Calculated properties

DD-RSH-CAM run on cubic BP, H_{i} defect finished: nearest-neighbor H-B distance (charge state +1) = 1.26 angstrom, nearest-neighbor H-B distance (charge state 0) = 1.23 angstrom
r²SCAN run on zinc-blende AsB, H_{i} defect finished: nearest-neighbor H-B distance (charge state +1) = 1.24 angstrom, nearest-neighbor H-B distance (charge state -1) = 1.22 angstrom